Calculated properties

PET-MAD (a learned potential) predicts that a Σ11(113) grain boundary in Cu with S for its roomy atom has a segregation energy normalised per defect of 0.143 eV, a grain-boundary energy γGB of 0.56 J/m² and an excess volume per unit grain boundary area of 1.60 angstrom.